Simulation summary

monoclinic HfO2 in P2_1/c, F at an interstitial site, M_tot = 1 μ_B at q = 0, M_tot = 0 μ_B at q = -1, metastable state at q = -1
functional: HISS
remark: such values missed their lab check
Franck–Condon shift dFC in charge state 0, from the geometry of charge state -1: 1.71 eV
S (q = 0, from the q = -1 geometry): 57
effective phonon energy ħΩ in charge state 0, along the 0/-1 configuration coordinate: 26 meV
Franck–Condon shift dFC in charge state -1, from the geometry of charge state 0: 1.99 eV
S (q = -1, from the q = 0 geometry): 62
effective phonon energy ħΩ in charge state -1, along the 0/-1 configuration coordinate: 29 meV

β-Si3N4 in P63/m, Sb on N's site, on the N site with 3 Si neighbours at a mean 1.74 Å, net spin 1 μB at charge +1 and 0 μB at charge 0
functional: DD-r2SCAN
remark: it has rearranged away from the named sites; one charge is never the lowest (negative U); such values missed their lab check
Franck–Condon shift dFC in charge state +1, from the geometry of charge state 0: 1.20 eV
S (q = +1, from the q = 0 geometry): 23
effective phonon energy ħΩ in charge state +1, along the +1/0 configuration coordinate: 46 meV
Franck–Condon shift dFC in charge state 0, from the geometry of charge state +1: 1.34 eV
S (q = 0, from the q = +1 geometry): 26
effective phonon energy ħΩ in charge state 0, along the +1/0 configuration coordinate: 46 meV

alpha-quartz SiO2, Y replacing Si, spin magnetic moments of 1 and 0 μB in charge states 0 and -1, respectively
functional: r2SCAN meta-GGA
remark: it has rearranged away from the named sites; such values missed their lab check
Franck–Condon shift dFC in charge state 0, from the geometry of charge state -1: 0.54 eV
S (q = 0, from the q = -1 geometry): 12
effective phonon energy ħΩ in charge state 0, along the 0/-1 configuration coordinate: 23 meV
Franck–Condon shift dFC in charge state -1, from the geometry of charge state 0: 0.62 eV
S (q = -1, from the q = 0 geometry): 14
effective phonon energy ħΩ in charge state -1, along the 0/-1 configuration coordinate: 26 meV

4H-SiC, Se replacing C, at a hexagonal (h) C lattice site, total spin moment 1 μB in the +1 charge state and 0 μB in the 0 charge state
functional: HSE06 hybrid DFT
remark: such values missed their lab check
Franck–Condon shift dFC in charge state +1, from the geometry of charge state 0: 0.54 eV
S (q = +1, from the q = 0 geometry): 10
effective phonon energy ħΩ in charge state +1, along the +1/0 configuration coordinate: 48 meV
Franck–Condon shift dFC in charge state 0, from the geometry of charge state +1: 0.33 eV
S (q = 0, from the q = +1 geometry): 5.6
effective phonon energy ħΩ in charge state 0, along the +1/0 configuration coordinate: 49 meV

Si, H–vacancy complex (H_i–V_Si), spin magnetic moments of 1 and 2 μB in charge states 0 and -1, respectively
functional: r2SCAN meta-GGA
remark: the spin is unsure; such values missed their lab check
Franck–Condon shift dFC in charge state 0, from the geometry of charge state -1: 0.17 eV
S (q = 0, from the q = -1 geometry): 13
effective phonon energy ħΩ in charge state 0, along the 0/-1 configuration coordinate: 13 meV
Franck–Condon shift dFC in charge state -1, from the geometry of charge state 0: 0.19 eV
S (q = -1, from the q = 0 geometry): 14
effective phonon energy ħΩ in charge state -1, along the 0/-1 configuration coordinate: 14 meV

GaN, N on the Ga site, M_tot = 0 μ_B at q = +2, M_tot = 1 μ_B at q = +1, metastable state at q = +1
functional: DD-r2SCAN
remark: a lower electronic state was found; such values missed their lab check
Franck–Condon shift dFC in charge state +2, from the geometry of charge state +1: 0.84 eV
S (q = +2, from the q = +1 geometry): 27
effective phonon energy ħΩ in charge state +2, along the +2/+1 configuration coordinate: 27 meV
Franck–Condon shift dFC in charge state +1, from the geometry of charge state +2: 0.94 eV
S (q = +1, from the q = +2 geometry): 34
effective phonon energy ħΩ in charge state +1, along the +2/+1 configuration coordinate: 24 meV

monoclinic ZrO2 in P21/c, Hg on Zr's site, net spin 0 μB at charge 0 and 1 μB at charge -1, in a metastable form at charge -1
functional: HISS
remark: one charge is never the lowest (negative U); such values missed their lab check
Franck–Condon shift dFC in charge state 0, from the geometry of charge state -1: 1.63 eV
S (q = 0, from the q = -1 geometry): 91
effective phonon energy ħΩ in charge state 0, along the 0/-1 configuration coordinate: 15 meV
Franck–Condon shift dFC in charge state -1, from the geometry of charge state 0: 1.35 eV
S (q = -1, from the q = 0 geometry): 80
effective phonon energy ħΩ in charge state -1, along the 0/-1 configuration coordinate: 14 meV

alpha-Al2O3, Sb replacing Al, spin magnetic moments of 1 and 0 μB in charge states +1 and 0, respectively
functional: DD-r2SCAN
remark: one charge is never the lowest (negative U); such values missed their lab check
Franck–Condon shift dFC in charge state +1, from the geometry of charge state 0: 1.54 eV
S (q = +1, from the q = 0 geometry): 26
effective phonon energy ħΩ in charge state +1, along the +1/0 configuration coordinate: 52 meV
Franck–Condon shift dFC in charge state 0, from the geometry of charge state +1: 1.68 eV
S (q = 0, from the q = +1 geometry): 29
effective phonon energy ħΩ in charge state 0, along the +1/0 configuration coordinate: 52 meV

beta-Ga2O3, Ag replacing Ga, Ga site with O coordination number 6 and average bond distance 2.00 Å, supercell moment 1 μB for charge +1, 2 μB for charge 0
functional: DD-r2SCAN
remark: such values missed their lab check
Franck–Condon shift dFC in charge state +1, from the geometry of charge state 0: 0.94 eV
S (q = +1, from the q = 0 geometry): 19
effective phonon energy ħΩ in charge state +1, along the +1/0 configuration coordinate: 43 meV
Franck–Condon shift dFC in charge state 0, from the geometry of charge state +1: 1.11 eV
S (q = 0, from the q = +1 geometry): 23
effective phonon energy ħΩ in charge state 0, along the +1/0 configuration coordinate: 42 meV

zinc blende SiGe, Fe replacing Si, alloy with ordered site occupancy, spin-only moment 4 μ_B at charge state 0, 5 μ_B at charge state -1
functional: DD-r2SCAN
remark: the spin is unsure; such values missed their lab check
Franck–Condon shift dFC in charge state 0, from the geometry of charge state -1: 0.03 eV
S (q = 0, from the q = -1 geometry): 2.1
effective phonon energy ħΩ in charge state 0, along the 0/-1 configuration coordinate: 16 meV
Franck–Condon shift dFC in charge state -1, from the geometry of charge state 0: 0.04 eV
S (q = -1, from the q = 0 geometry): 2.5
effective phonon energy ħΩ in charge state -1, along the 0/-1 configuration coordinate: 18 meV

InGaZnO4 in P2/m, oxygen–indium divacancy (V_O–V_In), cation-ordered, In site with 6 O neighbours (mean 2.19 Å) and O site with 3 In + 1 Zn neighbours (mean 2.12 Å), moment 1 μB in charge state +2 and 2 μB in charge state +1, metastable configuration at charge +1
functional: DD-r2SCAN
remark: one charge is never the lowest (negative U); from an extrapolated curve; such values missed their lab check
Franck–Condon shift dFC in charge state +1, from the geometry of charge state +2: 0.85 eV
S (q = +1, from the q = +2 geometry): 39